* single oxygen vacancy near the interface between (100)-oriented orthorhombic HfO2 and the amorphous SiO2 beneath it, 1.9 Å into the amorphous SiO2 from interface 1, at a site bonded to 2 Si: HSE06 (remark: one site in one model; a metastable level; the defect moves or rebonds away from this site; not converged with the cell's size; this method missed its lab check) (+2/+1) charge transition level above the VBM of orthorhombic HfO2 4.18 eV, (+2/+1) transition level below the conduction band minimum of orthorhombic HfO2 1.86 eV, thermodynamic transition level ε(+2/+1) relative to the valence band maximum of amorphous SiO2 4.70 eV, CTL (+2/+1) depth below the a-SiO2 CBM 2.77 eV